MACE-MPA-0 (machine-learned potential) predicts that the Mg3Sc4Cu (1 1 0) surface in P4/mmm, #123 (9.2 Å thick film) has a surface energy σ of 1.0 J m-2. rVV10 gives the Pt3Te8 (0001) surface in R-3, #148 (7.2 Å thick film) (remark: doubtful: it includes the strain energy of another functional's geometry) a surface energy σ of 0.5 J m-2. HSE predicts that the PdNiAuIn2 (11-20) surface in P3m1, #156 (6.5 Å thick film) (remark: doubtful: it includes the strain energy of another functional's geometry) has a surface energy σ of 1.0 J m-2. HSEsol gives the B19 MoPt (1 1 0) surface (7.0 Å thick film) (remark: doubtful: it includes the strain energy of another functional's geometry) a surface energy σ of 3.4 J m-2. HSE12 gives the Pd3Te2 (0 1 0) surface in Ibam, #72 (16.4 Å thick film) (remark: doubtful: it includes the strain energy of another functional's geometry) a surface energy σ of 0.4 J m-2. r²SCAN gives the Li5NBr2 (0 1 0) surface in Immm, #71 (6.0 Å thick film) (remark: doubtful: it includes the strain energy of another functional's geometry) a surface energy σ of 0.4 J m-2. LDA gives the Mg4In2N (1 1 0) surface in I41/amd, #141 (6.2 Å thick film) (remark: doubtful: it includes the strain energy of another functional's geometry) a surface energy σ of 1.0 J m-2. HSE predicts that the (111) surface of RuIr3 in Pm-3m (6.6 Å film) (remark: doubtful: it includes the strain energy of another functional's geometry) has a surface energy σ of 2.7 J m-2.